Calculated properties

According to SG4, NbCo₄Al (#216) (+1.5% [001] uniaxial strain) has a volume of 11.8 Å³ per atom.
At the N12 level, Hg₆Se₄TeS (#8) shows a volume of 29.8 Å³ per atom.